DFT results

Fe3Ga, (10-10) film, about 13 Å thick, with Ni for the outermost Fe by DFT (PBEsol) → work function 4.78 eV